Computed values

## surface-bound Mo(NH)I4 on (001)-oriented, Mo/N-terminated beta-phase Mo2N
rev-vdW-DF2 results
remark: a pose with a barely broken bond is lower; close to its periodic image, so may depend on the cell's size; some starts fell apart, so it may be short-lived
minimum adsorbate–surface Mo–N distance: 2.16 angstrom
minimum Mo-Mo bond length between adsorbate and surface: 2.60 angstrom
minimum adsorbate–surface I–Mo distance: 2.81 angstrom
minimum adsorbate–surface N–Mo distance: 1.97 angstrom
maximum Mo–I bond distance in the adsorbate: 3.15 angstrom
r(Mo–N) within the adsorbate: 1.95 angstrom